{"compound": "a C dangling bond (backed by three Si) near the interface of SiO2 on the polar faces of 4H-SiC", "system": "0.8 Å into the 4H-SiC from interface 2, the C face, (000-1), of 4H-SiC against SiO2, total charge +1, reaction: among the atoms of C-H + H on an anion, a step that breaks O-H and forms C-H", "method": "hybrid DFT (HSE06)", "remark": "one path at one site in one model; the reactants have a lower arrangement; this method missed its lab check", "reaction energy (final less initial state) [eV]": 0.97}
{"compound": "native O atom near the interface of HfO2 on Si(001)", "system": "0.1 Å into the amorphous HfO2 from interface 2, the lower (001) face of Si against HfO2, total charge +1, reaction: H in a bond of the channel → H on the interface's O", "method": "DFT (r2SCAN)", "remark": "one path at one site in one model; an end point may not be fully relaxed; the path dips below its end; not checked against measurements", "reaction energy (final less initial state) [eV]": 0.52}